Task: estimate the transition-state theory on ωB97M-V//r²SCAN+rVV10 result for the reaction O-H* + Ru(EtCp)2 → O-Ru(EtCp)* + EtCpH (Ru(EtCp)2 = bis(ethylcyclopentadienyl)ruthenium) at a full inhibitor layer of methanesulfonic acid (bound by MeSO3H + OH* → CH3SO3* + H2O; 3.4 per nm²), less one molecule per cell, on amorphous SiO₂ surface with an OH density of 4.1 nm⁻² (surface cell area 1.45 nm², p = 10 Pa) (remark: not checked against measurements; from a constrained structure, not a true saddle; one patch of a glass that a learned potential made; the slab has a lower form; with estimated vibrations).
Answer: activation energy for reaction out of the adsorbed state from the Arrhenius equation at 250 °C 3.18 eV, log10[k(250 °C)/s⁻¹] for the adsorbed precursor state reacting -19.5, log10 of the reverse rate constant in s⁻¹ at 250 °C 3.5 and log10 of the reactive uptake coefficient at 250 °C -29.5